Q: What does rev-vdW-DF2 give for the band of the Si-H stretch of SiH3 bonded to Si (one mode per cell) at the reacting site after the step Si2H6(g) → Si2H5* + H* (at two neighbouring top atoms (bare Si and bare Si)) on otherwise H-covered Si(111) (1.2 nm² cell) (remark: not checked against measurements; the product may have lower forms)?
A: The absolute IR intensity A per cell (E-field perpendicular to the surface) is 28 km/mol.

Task: estimate the DFT-PBEsol result for the band of the torsion of OH bonded to Si (mixed with the bend of MoH bonded to two N and O; the 2nd highest in wavenumber of 3 such; one mode per cell) at the reacting site after the step O-Mo(NMe2)3* → O-MoH(NMe2)2* + MeN=CH2 (earlier: Mo(NMe2)4 binds at O-H and loses NMe2 as HNMe2) on (101) surface of α-cristobalite SiO2 with 4.9 Q³ silanols/nm² (computational cell 1.6 nm² in area) (remark: not checked against measurements; the product may have lower forms).
Answer: absolute IR intensity A per cell (E-field perpendicular to the surface) 0.0 km/mol

Q: What does DFT-PBEsol give for the band of the twist of NH2 bonded to Hf and Si (mixed with the wag of NH2 bonded to Hf and Si; the higher in wavenumber of 2 such; one mode per cell) at the reacting site before the step N-HfCl(NH2)2* + NH3 → N-Hf(NH2)3* + HCl (earlier: HfCl4 binds at N-H and loses Cl as HCl, then NH3 replaces the grafted group's Cl with NH2, releasing HCl (twice)) on β-Si3N4(0001) surface terminated with 6.0 NH2 and 6.0 NH per nm² (computational cell 1.5 nm² in area) (remark: not checked against measurements)?
A: The absolute IR intensity A per cell (E-field perpendicular to the surface) is 15 km/mol.

Q: What does rev-vdW-DF2 give for the band of the S-H stretch of weakly hydrogen-bonded SH bonded to Ge (the lower in wavenumber of 2 such; one mode per cell) at the reacting site after the step S-H* + Hf(NMe2)4 → S-Hf(NMe2)3* + HNMe2 on SH/H-terminated Ge(100)-(2×1) (one of each per dimer, all SH on the same side of the dimer row) (computational cell 1.3 nm² in area) (remark: not checked against measurements; the product may have lower forms)?
A: The absolute IR intensity A per cell (E-field perpendicular to the surface) is 3.4 km/mol.

Task: estimate the DFT-PBEsol result for the band of the bend of OH bonded to Ga (one mode per cell) at the reacting site before the step O-H* + O-SiMe2(NMe2)* → (O)2SiMe2* + HNMe2 (earlier: SiMe2(NMe2)2 binds at O-H and loses NMe2 as HNMe2) on InGaZnO4 (amorphous, surface OH: 6.9 nm⁻²) (computational cell 1.2 nm² in area) (remark: not checked against measurements; one small patch, and a learned potential made the glass).
Answer: absolute IR intensity A per cell (E-field perpendicular to the surface) 11 km/mol

Task: estimate the DFT-PBEsol result for the band of the O-H stretch of OH bonded to two Hf (the lower in wavenumber of 2 such; one mode per cell) at the reacting site after the step O-HfCl3* + H2O → O-HfCl2(OH)* + HCl (earlier: HfCl4 binds at O-H and loses Cl as HCl) on amorphous HfO2 with 6.7 OH per nm² (1.2 nm² cell) (remark: not checked against measurements; one small patch, and a learned potential made the glass; the product may have lower forms; rough, from few k-points).
Answer: integrated IR absorption intensity per cell, summed over both in-plane polarisations 190 km/mol

Task: estimate the DFT-PBEsol result for the band of the wag of H bonded to Mo and Si (2 modes per cell) at the reacting site after the step SiH2Cl2 → SiH2Cl* + Cl* on bare Mo(110) surface (computational cell 1.1 nm² in area) (remark: not checked against measurements; the product may have lower forms).
Answer: absolute IR intensity A per cell (E-field perpendicular to the surface) 0.4 km/mol

Q: What does r2SCAN+rVV10 give for the band of the bend of SiH bonded to two Ge and Si (2 modes per cell) at the reacting site after the step SiH4(g) → SiH3* + H* (at the two atoms of one dimer (bare Si and bare Si)) on clean Si0.25Ge0.75(001)-(2×1) surface (computational cell 2.5 nm² in area) (remark: not checked against measurements; the product may have lower forms)?
A: The absolute IR intensity A per cell (E-field perpendicular to the surface) is 0.3 km/mol.

Task: estimate the r2SCAN+rVV10 result for the band of the bend of CH bonded to two C and Cu (the 7th highest in wavenumber of 8 such; 2 modes per cell) at the reacting site after the step RuCp2 → Ru(C5H5)* + C5H5* on bare Cu(111) surface (computational cell 0.9 nm² in area) (remark: not checked against measurements; the product may have lower forms).
Answer: absolute IR intensity A per cell (E-field perpendicular to the surface) 25 km/mol

Q: What does rev-vdW-DF2 give for the band of the wag of NH2 bonded to Al (mixed with the rock of NH2 bonded to Al; the higher in wavenumber of 2 such; one mode per cell) at the reacting site after the step N-H* + HfCl4 → N-HfCl3* + HCl on AlN(10-10), with one NH2 on each top Al and one H on each top N (0.9 nm² cell) (remark: not checked against measurements; the product may have lower forms)?
A: The absolute IR intensity A per cell (E-field perpendicular to the surface) is 1.6 km/mol.